Formula, Symmetry, measured, Functional, Result
Bi2MnNiO6, "R3, no. 146", -, r2SCAN+U, EFG V_zz (Ni) 0.08 ×10²¹ V/m²; asymmetry parameter of the electric field gradient at Ni 0.00; magnitude of the Ni quadrupole coupling constant 0.312 MHz; highest zero-field quadrupole resonance frequency of the Ni nuclei 0.156 MHz; EFG V_zz (Mn) 0.40 ×10²¹ V/m²; asymmetry parameter of the electric field gradient at Mn 0.00
Cl8CrCu2K, "P-1, no. 2", -, r2SCAN+U+rVV10 shifted to the HSE06 gap, theoretical blueshift of the absorption onset from the bandgap 0.12 eV; lowest photon energy with direct absorption coefficient α_dir ≥ 10 μm⁻¹ 3.88 eV; 589 nm absorption coefficient due to k-conserving transitions 0.00 per μm; η_max of an ideal 0.5 μm thick solar cell (direct transitions only) 5.6 %
Rb3Sb2Br9, P21/c, Rb3Sb2Br9 (trigonal): optical gap 2.48 eV, HSE06, theoretical electronic band gap 2.75 eV
GeSb, "C2/m, no. 12", -, r2SCAN+rVV10, first-neighbor distance r(Ge–Ge) 2.44 Å; shortest Ge–Sb bond length 2.65 Å
Ba5Ga2Ge, "I4/mcm, no. 140", -, r2SCAN, first-neighbor distance r(Ga–Ga) 2.46 Å; shortest Ba–Ga bond length 3.55 Å; shortest Ba–Ge bond length 3.60 Å
CaAcOsO6, P312, -, HSE06, theoretical smallest valence-to-conduction band separation at the same k-point 0.90 eV
CsScSeTe, "R3m, no. 160", -, HSE06, theoretical smallest valence-to-conduction band separation at the same k-point 2.11 eV; theoretical band gap including spin-orbit coupling 1.35 eV; theoretical smallest direct gap including spin–orbit coupling (SOC) 1.84 eV
CH8BeF4LiNO, P21/c, -, r2SCAN+rVV10, mean Bader atomic volume of lithium 2.9 Å³; mean Bader atomic volume of beryllium 1.3 Å³; mean Bader atomic volume of carbon 9.8 Å³; mean Bader atomic volume of oxygen 20.3 Å³; mean Bader atomic volume of nitrogen 12.3 Å³; mean Bader atomic volume of hydrogen 3.9 Å³